Simulation summary

Formula	Symmetry	Theory	Remark	Aggregate shear-wave velocity V_S [km/s]	Debye characteristic temperature from elastic data [K]
TaNS	C2/m	GGA-PBEsol	doubtful: it relaxed to a cell whose proportions differ from the given one's by over 8%	1.536	192.6
ZrTa2Ru6In3	Cmmm, no. 65	MACE-MPA-0 (machine-learned potential)	-	2.785	362.2
SrH2PbO2Cl2	Cm, no. 8	GGA-PBEsol	-	1.543	199.6
NbCo5	P-62m, no. 189	GGA-PBEsol	-	3.320	493.6
WFe4	I4/mmm, no. 139	GGA-PBEsol	-	2.763	404.5
FeIr5	Cmmm	GGA-PBEsol	-	3.198	442.0
AlGa3S4Te2	Cm	GGA-PBEsol	-	2.200	247.1
AlGa3O6	Cm, no. 8	PET-OMAD-S (machine-learned potential)	-	3.926	598.8
Hg2Mg2STe2Se	Amm2, no. 38	GGA-PBEsol	-	1.529	165.9
Cu2TlAlSeS3	P1, no. 1	SevenNet-l3i5 (machine-learned potential)	-	2.009	241.9
HgHfO3	R-3c, no. 167	vdW-DF2	-	2.675	368.4
Sc5AlN6	P2/m, no. 10	r²SCAN	-	6.181	914.7